Simulation summary

formula	symmetry	case	theory	remark	result
η-AuSn₄	Ccce, No. 68	lattice fixed to that of PtSn₄	PBE	doubtful	density of states within about 0.2 eV of the Fermi level 0.442 states/eV per atom
CuSn₂ZnO₄	P4mm, No. 99	-	r2SCAN+D3(BJ)	-	density of states within about 0.2 eV of the Fermi level 0.209 states/eV per atom
VBO₃	R3̄c, No. 167	lattice fixed to that of AlBO₃	PW91	-	density of states within about 0.2 eV of the Fermi level 0.319 states/eV per atom; spin polarisation near the Fermi level 100 %; largest spin moment on one atom 1.839 μB
ordered Hf₁.₅Ti₁.₅C₂	P3m1, No. 156	at 12 gigapascals	TPSS	-	density of states within about 0.2 eV of the Fermi level 0.406 states/eV per atom
TiCoGa₅	P4/mmm, No. 123	at 3 gigapascals	PBEsol	-	density of states within about 0.2 eV of the Fermi level 0.410 states/eV per atom
HfZn₃	I4/mmm, No. 139	-	PBEsol	-	density of states within about 0.2 eV of the Fermi level 0.323 states/eV per atom
HfSnS₄	Cmmm, No. 65	biaxial ε∥ = +1%, (001) plane	LDA	doubtful	density of states within about 0.2 eV of the Fermi level 0.109 states/eV per atom
SnSeTe	P3m1, No. 156	-	optB88-vdW	-	density of states within about 0.2 eV of the Fermi level 0.600 states/eV per atom; mean Fermi velocity 6.838 10⁵ m/s